* N_O with added H near the a-SiO2/a-InGaZnO4 interface, in the amorphous InGaZnO4, 1.3 Å away from interface 1: HSE06 hybrid DFT (remark: one site in one model; the passivant doesn't stay bonded at the defect; its depth differs with its charge; this method missed its lab check) isotropic N-14 hyperfine coupling constant of the atom with the largest spin density, charge state +1 36.2 MHz